First-principles data

Calculations on Ag substituting for Ni in NiTi in P21/m (under -1.5% of biaxial strain in the (010) plane, 25% Ag) with revPBE yield an average DOS within approximately ±0.4 eV of the Fermi level of 1.113 states/eV per atom.
Calculations on intermetallic Co₂PtPd (110) in Pmmm, no. 47 (8.7 Å film) with GGA-PBEsol yield an average DOS within approximately ±0.2 eV of the Fermi level of 1.278 states/eV per atom, a spin polarization near E_F of -72.76 % and a largest atomic spin magnetic moment of 1.961 μ_B.
With DFT-LDA, we obtain for cubic CdF₂ (110) (7.5 Å film) a surface energy γ of 0.74 J/m².
With r2SCAN meta-GGA, we obtain for a 2D sheet of Pt₃Se₄Te₂ in P3m1, no. 156 (1 layer) (remark: doubtful) a work function Φ of 4.86 eV.